r2SCAN run on orthorhombic Cu2NiSc3 (space group Cmmm) finished: bulk elastic modulus = 102 GPa